DFT results

Zr4C3N (#221), (1 1 0)-oriented surface, terminated by half a plane of Zr2C2, with Zr2CN beneath by DFT-r2SCAN → surface energy 2.41 J/m²
CsNaMoO4·2H2O (P212121), (001) surface, ending in O over O and H by DFT-r2SCAN → surface energy 0.26 J/m²
chalcopyrite BeSiAs2 (#122), (1 1 0)-oriented surface, BeSiAs2-terminated, with BeSiAs2 beneath by DFT-r2SCAN → surface energy 1.00 J/m²
GdBe13 (#226), (1 1 0)-oriented surface, terminated by half a plane of GdBe, with Be beneath by DFT-r2SCAN → surface energy 2.52 J/m²
SrAl2Ge2 (P-3m1), (0001) surface, ending in Al over Ge by DFT-r2SCAN → surface energy 0.85 J/m²
Ag2MgGeS4 (#31), (1 1 0)-oriented surface, Mg-terminated, with S beneath by DFT-r2SCAN → surface energy 0.32 J/m²
RbSb2(PO4)(SO4)2 (#2), (0 0 1)-oriented surface, terminated by half a plane of O, with S, 2 O, half a plane of O and Rb beneath by DFT-r2SCAN → surface energy 0.32 J/m²
Ba2InIrO6 (#12), (1 0 0)-oriented surface, terminated by BaO (out of Ba2InIrO), with 2 O, BaInIr (out of Ba2InIrO) and O beneath by DFT-r2SCAN → surface energy 1.02 J/m²